Computed values

cubic perovskite potassium copper fluoride by r2SCAN → N(E) within ~0.4 eV of EF 0.341 states/eV per atom